{"compound": "Co4TiW", "space_group": "F-43m, cubic", "method": "DFT (PBE)", "unit cell dimension a [Å]": 6.619, "ρ_calc [g/cm³]": 10.71, "average nearest-neighbor distance [Å]": 2.471, "minimum distance from Ti to its nearest neighbors [Å]": 2.743, "largest Ti–ligand distance in the first coordination shell [Å]": 2.866}
{"compound": "ordered VS1.5Se0.5", "system": "atomically thin sheet, under an in-plane biaxial strain of +4%", "method": "r2SCAN+rVV10", "net magnetic moment μ [μ_B/atom]": 0.33}
{"compound": "AlAs6B5", "space_group": "Pm, monoclinic", "method": "rev-vdW-DF2", "remark": "doubtful", "electron effective mass m* [m_0]": 0.31}
{"compound": "BGaP2", "space_group": "R3m, rhombohedral", "system": "(0001) plane strained biaxially by -2%", "method": "r2SCAN meta-GGA", "calculated lowest direct bandgap [eV]": 1.600}
{"compound": "HgO4S", "space_group": "F-43m, cubic", "method": "MACE-MPA-0+D3(BJ) (machine-learned potential)", "lowest optical phonon frequency at Γ (imaginary shown as negative) [cm^-1]": -125.4}
{"compound": "half-Heusler AsCoTi", "method": "PET-OMat-S (machine-learned potential)", "enthalpy of formation [eV atom⁻¹]": -0.84}
{"compound": "P2Rh2Sr", "space_group": "I4/mmm, tetragonal", "method": "DFT-LDA", "DOS near EF (about ±0.2 eV) [states/eV per atom]": 0.641}
{"compound": "Co2Si-type GeNi2", "method": "DFT (PBEsol)", "unit cell dimension a [Å]": 5.047, "b-axis length [Å]": 3.787, "cell length c [Å]": 7.184, "ρ_calc [g/cm³]": 9.191, "average nearest-neighbor distance [Å]": 2.359}